an O vacancy near the interface of amorphous Al2O3 on monolayer WSe2 (2.1 Å into the amorphous Al2O3 from interface 2, at a site bonded to 3 Al) was studied in r²SCAN+rVV10 (remark: one site in one model; one charge is only metastable; not converged with the cell's size; a lower structure may be missing; the same calculation in HSE06 missed its lab check), where its thermodynamic charge transition level ε(+2/0) relative to the valence band maximum of monolayer WSe₂ equals -0.17 eV.
Within HISS, an extra oxygen atom in an interstitial position near the boundary between HfO₂ (amorphous) and WSe₂ (monolayer) (0.2 Å into the monolayer WSe2 from interface 1, bonded to 1 Hf + 1 Se at charge 0, bonded to 3 Hf at charge -2) (remark: one site in one model; a metastable level in HSE06; the same calculation in HSE06 missed its lab check) is found to have a thermodynamic charge transition level ε(0/-1) relative to the valence band maximum of monolayer WSe₂ of 1.26 eV.